{"compound": "HCOOH* → HCO* + OH* on CO-precovered Ru(0001) (5.9 CO/nm²)", "system": "1.02 nm² cell", "method": "optB88-vdW//rev-vdW-DF2", "remark": "the same calculation in rev-vdW-DF2 missed its lab check on clean surfaces' barriers; any barrier to entering the layer is left out", "transition-state level on the energy profile, with the gas-phase reactant as zero [eV]": -0.50}
{"compound": "LaCl3 surface with (10-10) orientation", "system": "reaction La(acnac)3* → La vacancy + La(acnac)3(g) (acnac = 4-iminopent-2-en-2-olate) at a top La atom (originally bonded to 8 Cl), 1.96 nm² cell", "method": "ωB97M-V//r2SCAN+rVV10", "remark": "not checked against measurements; a state may be metastable", "energy required for desorption of the etch product [eV]": 5.04}
{"compound": "reaction MoH2Cp2* → MoH2(cyclo[CCHCHCHCH])(Cp)* + H* on Mo(321) precovered with 1.8 (Cp) per nm²", "system": "1.67 nm² cell", "method": "rev-vdW-DF2", "remark": "this method missed its lab check on clean surfaces' barriers", "change in transition-state energy from the clean surface, with both energies relative to the gas [eV]": 1.38}
{"compound": "reaction Ir(EtCp)(chd)* → Ir(EtCp)* + chd* on Ir(111) precovered with 5.0 O per nm²", "system": "1.61 nm² cell, chd: 1,3-cyclohexadiene", "method": "harmonic transition-state theory on RPBE//rev-vdW-DF2", "remark": "the path may rise further; any barrier to entering the layer is left out; only an estimate, as no saddle converged; may be too fast, as any rise to the separated fragments isn't counted", "log10(reaction probability per collision from the gas) at 300 °C, site blocking by the layer ignored": -11.9}
{"compound": "alpha-quartz silicon dioxide", "space_group": "No. 154", "system": "P_Si–V_Si center, net spin 0 μB at charge -1 and 1 μB at charge -2", "method": "r2SCAN meta-GGA", "remark": "a lower electronic state was found; one charge is never the lowest (negative U); one vibration describes it poorly; such values missed their lab check", "mean number of phonons emitted (Huang–Rhys factor) on relaxing in charge state -1 from the charge -2 geometry": 73, "effective mode energy in charge state -1, one-dimensional -1/-2 configuration coordinate [meV]": 34, "effective mode energy in charge state -2, one-dimensional -1/-2 configuration coordinate [meV]": 19}
{"compound": "gas-phase reaction SnCp2 + H2O → SnCp(OH) + CpH", "method": "PBE0-D3(BJ)", "remark": "not checked against measurements", "entropy of reaction at 298 K and 1 bar [J/(mol K)]": 16}
{"compound": "TaN", "space_group": "P-6m2", "system": "P trapped at a vacancy of Ta, P next to 2 N, including the vacancy's formation, P taken from P2 gas, removed Ta referred to the pure element", "method": "r2SCAN meta-GGA", "remark": "not checked against measurements", "dissolution energy neglecting zero-point vibrations [eV]": 4.39, "ZPE-corrected solution energy [eV]": 4.41}
{"compound": "VSi2", "space_group": "P6222", "system": "P on Si's site near Si on V's site", "method": "PBEsol + defect scattering theory", "remark": "not checked against measurements; only the initial slope, as a whole at.% may add far less", "Tr(Δρ0)/(3c) (c → 0) [μΩ cm per at.%]": 61.3}
{"compound": "a shorted capacitor of polar (Pca21) HfO2 (001) between Ti-ended TiN(111) electrodes", "system": "8 cation planes thick, rock-salt TiN strained to fit the film, abrupt single-domain model, polarization counted from cubic fluorite, polarized from bottom to top, with one O moved from the film's outermost layer into the electrode at the top interface, one per 79 Å², neutral cell, planes counted from the interface that the polarization points away from", "method": "r2SCAN+rVV10", "remark": "not checked against measurements; an electrode reconstructed; the defect may be spread over several sites", "Fermi-level-referenced band shift from the defect at cation plane 7 [eV]": -0.10, "Fermi-level-referenced band shift from the defect at cation plane 8 [eV]": -0.12}
{"compound": "MgO", "space_group": "Fm-3m", "system": "interstitial P, charge -1, no free-carrier scattering, 1e20 defects/cm³", "method": "HSE06 (partly with r2SCAN force constants) + T-matrix and Boltzmann transport", "remark": "the same calculation in r2SCAN missed its lab check on dopants that give free carriers; the defect's scattering is probably a little low", "kL (T = 200 K) [W/m-K]": 42.3, "kL (T = 400 K) [W/m-K]": 25.7, "kL (T = 600 K) [W/m-K]": 18.2}
{"compound": "the gas-phase reaction TiMe(OMe)3 → Ti(OMe)3 + Me", "method": "a collision-limit estimate on r2SCAN-D4//PBE0-D3(BJ)", "remark": "not checked against measurements", "upper bound on log10(k∞/s⁻¹) at 200 °C": -7.6, "upper bound on log10(k∞/s⁻¹) at 300 °C": -3.0, "upper bound on log10(k∞/s⁻¹) at 400 °C": 0.3}
{"compound": "HfB2", "space_group": "P6/mmm", "system": "La on Hf's site", "method": "optB86b-vdW on r2SCAN geometries", "remark": "not checked against measurements; may not be converged with the cell's size", "solution energy of La relative to bulk La and bulk Hf [eV]": 4.41}
{"compound": "gas-phase ion-pair formation e⁻ + LaCl3(NMe3) → LaCl2(NMe3)⁺ + Cl⁻ + e⁻", "method": "B2GP-PLYP-D3(BJ)//ωB97X-D3(BJ)", "remark": "not checked against measurements", "thermochemical threshold at 0 K [eV]": 7.13}
{"compound": "polar Pca2₁ phase of ZrO2 with 6.25 cat.% Ge and 6.25 cat.% Sn", "system": "stress-free, one quasi-random Zr28Ge2Sn2O64 cell", "method": "HSE06 hybrid DFT", "remark": "not checked against measurements; the polar phase is strongly distorted", "a-axis length [Å]": 5.349, "lattice parameter b [Å]": 5.026, "cell parameter c [Å]": 5.077}
{"compound": "CdF2 surface with (111) orientation", "system": "reaction Cd* + 2 F* + 2 HI(g) → Cd vacancy + CdI2(g) + 2 HF(g) at a top Cd atom (originally bonded to 7 F), 1.50 nm² cell", "method": "HSE06-D3(BJ)//r2SCAN+rVV10", "remark": "r2SCAN+rVV10 missed its lab check on which materials etch", "energy change of the overall reaction per etched atom [eV]": 1.45}
{"compound": "monoclinic HfO2", "space_group": "P21/c", "system": "Ba on Hf's site next to a vacancy of O, charge +1, spin 1/2, on the O site with 3 Hf at a mean 2.08 Å, about C1 symmetry, nucleus: Hf with 7 O at 2.06 to 2.25 Å, 3.39 Å from the atom with the most spin", "method": "PBEsol on HSE06 geometries", "remark": "this charge is never the stable one; the isotropic part lacks core polarization", "isotropic hyperfine coupling constant of ¹⁷⁷Hf [MHz]": -5.56, "axial part (A∥ − A_iso)/2 of the ¹⁷⁷Hf hyperfine tensor [MHz]": -0.11}
{"compound": "aqueous cleavage of the Sn-O bond of Sn(OH)3-OIn(OH)2(H2O) (a cluster model of an oxide of In, Ga, Zn or Sn, such as IGZO or ITO) by F⁻", "system": "3 further explicit waters, etchant at 1 mol/L, a path on which the metal first binds the new group", "method": "B3LYP-D4/C-PCM", "remark": "this method missed its lab check; the metal has fewer neighbors than in many solids, so may react far more easily than its film; the metal may hold too few waters; ωB97M-V's barriers on metals are below measured ones; forms with a further bridge, which can be much lower, were left out", "ΔG at 25 °C from the lower to the upper of the two points defining the ωB97M-V barrier [kJ mol⁻¹]": 47.1}
{"compound": "(SH + H)/Ge(100)-(2×1) with one pair on every dimer and all pairs oriented alike along the row", "system": "band of the antisymmetric C-H stretch of CH3 bonded to Si (6 modes per cell) at the reacting site after the step S-H* + SiMe3(NMe2) → S-SiMe3* + HNMe2, 1.3 nm² cell", "method": "r2SCAN+rVV10", "remark": "the product may have lower forms", "intensity-weighted band center in the harmonic approximation [cm-1]": 3105, "Morse-estimated fundamental ν01 [cm-1]": 2978, "harmonic freq. (deuterated, H → D) [cm-1]": 2296}
{"compound": "gas-phase protolysis Hf(N(CH3)2)3Cp + HCOOH → Hf(N(CH3)2)3(HCOO) + CpH", "method": "transition-state theory with Eckart tunneling on PW6B95-D3(BJ)//ωB97X-D3(BJ)", "remark": "the same calculation in ωB97M-V missed its lab check on rates; part of the path wasn't followed, so the barrier may be higher", "log10(k∞/cm³ molecule⁻¹ s⁻¹) at 100 °C": -22.9, "log10(k∞/cm³ molecule⁻¹ s⁻¹) at 200 °C": -21.4, "log10(k∞/cm³ molecule⁻¹ s⁻¹) at 300 °C": -20.3, "log10(k∞/cm³ molecule⁻¹ s⁻¹) at 400 °C": -19.5}
{"compound": "amorphous Ga-Zn-O with Ga:Zn = 1:2", "system": "Zn atom (bonded to 4 O; 3.36 Å from the defect) (the higher in coupling of 2 such) at an O vacancy holding one H (charge +1; as H on metal; the missing O was bonded to 1 Ga and 3 Zn; nearest metals Ga at 1.7 Å, Zn at 2.2 Å, Zn at 2.3 Å, Zn at 2.6 Å and Zn at 3.4 Å)", "method": "HSE06 on r2SCAN geometries", "remark": "such values missed their lab check; a learned potential made the glass", "⁶⁷Zn NMR quadrupolar coupling parameter C_Q [MHz]": 22.4}
{"compound": "amorphous Ga-Zn-O with Ga:Zn = 2:1", "system": "Zn atom (bonded to 6 O; 3.92 Å from the defect) at an O vacancy with one H 2.5 Å away (charge -1; as H on metal; the missing O was bonded to 2 Ga and 2 Zn; the metals nearest to the vacant site are Zn at 1.6 Å, Ga at 2.1 Å, Ga at 2.2 Å, Zn at 2.4 Å and Ga at 3.6 Å)", "method": "HSE06 on r2SCAN geometries", "remark": "such values missed their lab check; a learned potential made the glass; metals trap two of the electrons", "⁶⁷Zn NMR quadrupolar coupling parameter C_Q [MHz]": 6.3}
{"compound": "initially bare TiN(100), with N replaced by 3 F at 2.8 per nm²", "system": "recoil ejection of TiF4 from the surface, kick along the outward normal to the group TiF4 as a whole with ligands that it shared with its neighbours, which has 1 Ti-N and 4 F-Ti bonds to the surface and whose Ti lies 0.20 Å below the highest atom, 0.71 nm² cell at 0 K", "method": "r2SCAN meta-GGA", "pre-recoil Ti–N bond distance between the kicked species and the surface [Å]": 1.95, "mean d_F-Ti to the surface prior to the kick [Å]": 2.08, "mean Ti-F bond length within the group before the kick [Å]": 1.97, "total Bader charge of the group before recoil [e]": -1.04, "atoms-in-molecules (AIM) charge on the kicked Ti before the impulse [e]": 1.92, "pre-recoil average Bader net charge of the nitrogen atoms bonded to it [e]": -1.82}
{"compound": "Nb in place of one Ta atom 4.6 Å below the Ta(110) surface", "method": "RPBE on rescaled rev-vdW-DF2 geometries", "remark": "the same calculation in rev-vdW-DF2 missed its lab check on pure metals", "ΔE_sub (Nb from Nb(s), Ta to Ta(s)) [eV]": -0.01}
{"compound": "CCHCHCCHC* → CCHCHC* + CHC* on CO-precovered Rh(111) (4.0 CO/nm²)", "system": "1.01 nm² cell", "method": "r2SCAN+rVV10//rev-vdW-DF2", "remark": "not checked against measurements; the slab's lower magnetic state isn't used", "reaction energy E_rxn, non-interacting separate adsorbates [eV]": 0.23}
{"compound": "lone P ad-atom on Nb(110)", "method": "transition-state theory on r2SCAN+rVV10", "remark": "this method missed its lab check on barriers", "per-path rate constant for hopping in the lowest-barrier direction at 25 °C [s⁻¹]": 280, "per-path rate constant for hopping in the lowest-barrier direction at 100 °C [s⁻¹]": 31000, "per-path rate constant for hopping in the lowest-barrier direction at 250 °C [s⁻¹]": 6.6e+06, "per-path rate constant for hopping in the lowest-barrier direction at 400 °C [s⁻¹]": 1.3e+08}
{"compound": "amorphous In-Ga-O with In:Ga = 1:2", "system": "Ga atom (with a share of the trapped electrons; neighbours O at 1.89, 1.90 and 1.90 Å; nearest metal In at 2.70 Å; 1.47 Å from the defect) at an O vacancy (charge 0; the missing O was bonded to 1 In and 2 Ga; nearest metals Ga at 1.5 Å, In at 1.5 Å, Ga at 2.5 Å, Ga at 3.3 Å and In at 3.4 Å)", "method": "r2SCAN ΔSCF", "remark": "not checked against measurements; a learned potential made the glass", "core-electron binding energy shift ΔCEBE of Ga 2p from the Ga mean in the defect-free film [eV]": -0.61}
{"compound": "4H-silicon carbide", "system": "Al_Si–Cl_C center, 4H polytype, charge +1, spin 1/2, on the hexagonal site of C and the hexagonal site of Si, about Cs symmetry, nucleus: Si with 3 C at 1.83 Å, 1 Cl at 2.48 Å and 3 Si at 2.62 to 2.64 Å, with the most spin", "method": "r2SCAN on HSE06 geometries", "net spin within the atom's Voronoi cell [electrons]": 0.309}
{"compound": "amorphous In-Ga-Zn oxide (In:Ga:Zn = 1:4:1)", "system": "Ga atom (bonded to 5 O; 3.70 Å from the defect) at interstitial H (charge +1; as a hydroxyl; nearest metals Ga at 2.4 Å, Zn at 2.5 Å, Ga at 3.1 Å, Ga at 3.2 Å and Ga at 3.3 Å)", "method": "r2SCAN meta-GGA", "remark": "such values missed their lab check; a learned potential made the glass; includes a lasting rearrangement of the glass", "quadrupole interaction constant C_Q of the ⁷¹Ga nucleus [MHz]": -7.3, "asymmetry parameter of the nuclear quadrupole interaction": 0.67}
{"compound": "monoclinic zirconium dioxide", "system": "Cl_O–Nb_Zr center, charge 0, spin 1, on the O site with 3 Zr at a mean 2.09 Å, about C1 symmetry, nucleus: Nb with 6 O at 2.11 to 2.24 Å and 1 Cl at 2.36 Å, part of the defect and with the most spin", "method": "PBEsol on HSE06 geometries", "remark": "transition-metal guests' couplings missed their lab check; much of the isotropic part may be the PAW potential's error; the PAW potential put a test molecule's isotropic part far off; the orbital term is left out, and may be large", "⁹³Nb isotropic hyperfine coupling constant [MHz]": -123}
{"compound": "H-terminated Ge(001)-(2×1)", "system": "reaction CH3(g) + H* → CH4(g) (abstraction by a radical) at a surface Sn atom next to Ge, 2.56 nm² cell", "method": "HSE06-D3(BJ)//r2SCAN+rVV10", "remark": "not checked against measurements", "reaction energy after desorption of the gaseous product, relative to the separated reactants [eV]": -1.93, "ΔE_rxn from the separated reactants to the adsorbed products, prior to desorption [eV]": -2.11, "ΔE_des of the gaseous product [eV]": 0.18}
{"compound": "reaction Ni(acac)2(g) + 3 SiH2I2(g) → NiSi(s) + 2 SiI3OC(CH3)(CHC(CH3)(O))(g) + 3 H2(g)", "system": "acac: acetylacetonate", "method": "RPBE//rev-vdW-DF2", "remark": "this method missed its lab check, putting depositions too far uphill", "electronic energy of reaction [eV]": -1.25, "Gibbs reaction energy at 200 °C, all gases at 1 bar each [eV]": -1.44, "Gibbs reaction energy at 300 °C, all gases at 1 bar each [eV]": -1.46, "Gibbs reaction energy at 400 °C, all gases at 1 bar each [eV]": -1.50}
{"compound": "clean (10-10)-oriented AlN surface", "system": "surface Al atom (bonded to 3 N, and to N of the adsorbate; 0.1 Å above the adsorbate-free surface's top heavy atom; one of 2 alike) beside intact adsorbed Hf(NEtMe)4, coverage 0.59 per nm²", "method": "HSE06 ΔSCF on r2SCAN+rVV10 geometries", "remark": "its lab check passed, but had no case like this; partly dissociated, with a bond stretched by over 18%; at best metastable, as a reacted form is lower", "Al 2p3/2 core-level shift with respect to the substrate line [eV]": -0.17}